Calculated properties

We ran GW (G₀W₀@PBE) on ordered W0.25Mo0.75Se2 (No. 25) and found that its theoretical band gap is 1.25 eV.
When tungsten trisulfide (No. 221) is calculated with GFN1-xTB (tight binding), the volume is 25.4 Å³/atom.